{"formula": "densified SiO2 glass", "case": "one N2 molecule, in the ring of 7 Si and 7 O forming one cell's limiting constriction, whose centre lies 1.93 Å from the nearest atom of the undistorted network, shortest contact 2.45 Å for N···O", "xc": "r2SCAN+rVV10", "remark": "the glass is a bond-switching model", "diffusion jump length λ [Å]": 7.0, "maximum displacement of any glass atom between the initial and final states of the hop [Å]": 0.3, "ΔE‡ for that one hop from the shallower to the deeper site (coarser settings) [eV]": 1.87, "single-jump E_a from the more stable side (coarser settings) [eV]": 2.04}